rev-vdW-DF2 predicts that CH3OH* on PF3-precovered Ir(111), 2.9 PF3 nm⁻² (lateral cell area: 1.03 nm²) has a net adsorbate charge (Bader partitioning of the electron density) of 0.11 e, an adsorption-induced work function change of -0.54 eV and a highest harmonic wavenumber of the adsorbate of 3542 1/cm.

rev-vdW-DF2 predicts that NH2 adsorbed on the MeCp-precovered Rh(111) surface (1.9 MeCp/nm²) (lateral cell area: 1.57 nm²) has a net adsorbate charge (Bader partitioning of the electron density) of -0.27 e, an adsorption-induced work function change of -0.14 eV and a highest harmonic wavenumber of the adsorbate of 3410 1/cm.